Simulation summary

HSE run on Ag3AuIn8 (space group I4_122, tetragonal) (remark: doubtful: it includes the strain energy of another functional's geometry) finished: energy relative to the ordered P422 structure = 0.106 meV atom⁻¹